Simulation summary

| Compound | Symmetry | Functional | E$_{f}$ [eV/atom] |
|---|---|---|---|
| orthorhombic SnAgTlS$_{3}$ | Pnma, No. 62 | DFT-r2SCAN | -0.4 |
| rhombohedral CaTl$_{2}$GeCl$_{6}$ | R$\bar{3}$, No. 148 | r2SCAN+rVV10 | -1.6 |
| tetragonal FeSrGe$_{3}$ | I4mm, No. 107 | DFT-r2SCAN | -0.2 |
| AgPuF6 | R-3 | DFT-r2SCAN | -2.9 |
| triclinic Sn$_{2}$MnBaF$_{8}$ | P$\bar{1}$, No. 2 | r2SCAN+U+rVV10 | -3.0 |
| orthorhombic Y$_{2}$LaAs$_{3}$ | Immm, No. 71 | r2SCAN+rVV10 | -1.8 |
| monoclinic W$_{4}$Sc$_{2}$Ge$_{3}$C$_{3}$ | C2/c, No. 15 | DFT-r2SCAN | -0.3 |
| tetragonal Al$_{3}$IrFe$_{2}$ | P4/mmm, No. 123 | DFT-r2SCAN | -0.5 |
| monoclinic Ag$_{5}$Cu | C2/m, No. 12 | DFT-r2SCAN | 0.1 |
| monoclinic Co$_{2}$Ca$_{3}$Si$_{4}$O$_{14}$ | C2/c, No. 15 | r2SCAN+U | -2.8 |
| AgPd3S4 | P42/m | DFT-r2SCAN | -0.4 |
| tetragonal NiCuCs$_{2}$Cl$_{6}$ | I4/mmm, No. 139 | r2SCAN+U+rVV10 | -1.5 |
| monoclinic C$_{8}$H$_{5}$FO$_{4}$ | P2$_{1}$/m, No. 11 | r2SCAN+rVV10 | -0.6 |
| orthorhombic MoCdTlF$_{7}$ | Cmcm, No. 63 | r2SCAN+U | -2.6 |
| trigonal AmCs$_{3}$Sb$_{2}$O$_{6}$ | P$\bar{3}$m1, No. 164 | DFT-r2SCAN | -2.0 |
| orthorhombic Co$_{2}$ScGe$_{4}$ | Pnma, No. 62 | DFT-r2SCAN | -0.3 |
| tetragonal PdRh$_{2}$CaC | P4/mmm, No. 123 | DFT-r2SCAN | -0.3 |
| orthorhombic GaCoY$_{2}$ | Amm2, No. 38 | DFT-r2SCAN | -0.4 |
| hexagonal MnSc$_{2}$Si$_{3}$ | P6$_{3}$/mmc, No. 194 | DFT-r2SCAN | -0.6 |
| orthorhombic AlLi$_{3}$Rb$_{2}$O$_{4}$ | Ibam, No. 72 | DFT-r2SCAN | -2.2 |
| monoclinic AuLa$_{4}$Te$_{2}$Se | P2/m, No. 10 | r2SCAN+rVV10 | -1.7 |
| Sr2CaAg3 | P-3m1 | DFT-r2SCAN | -0.2 |
| cubic AlNaCs$_{2}$H$_{6}$ | Fm$\bar{3}$m, No. 225 | DFT-r2SCAN | -0.3 |
| Ba2Pt4AuGa3 | P-4m2 | DFT-r2SCAN | -0.8 |
| triclinic PbNaP$_{3}$O$_{9}$ | P$\bar{1}$, No. 2 | DFT-r2SCAN | -2.3 |
| cubic Pu$_{3}$NaCs$_{4}$O$_{12}$ | Im$\bar{3}$m, No. 229 | DFT-r2SCAN | -2.4 |
| monoclinic Sc$_{6}$P$_{2}$O | P2$_{1}$/c, No. 14 | DFT-r2SCAN | -1.5 |
| tetragonal Sn$_{2}$AlNi$_{7}$As$_{2}$ | I4/mmm, No. 139 | DFT-r2SCAN | -0.3 |
| trigonal MnCsSbCl$_{6}$ | P312, No. 149 | r2SCAN+U+rVV10 | -1.5 |
| C14H18O8 | P21 | r2SCAN+rVV10 | -0.5 |
| monoclinic Au$_{6}$Mg$_{2}$Sc | C2/c, No. 15 | DFT-r2SCAN | -0.6 |
| CaAu4Si2 | Cmmm | DFT-r2SCAN | -0.4 |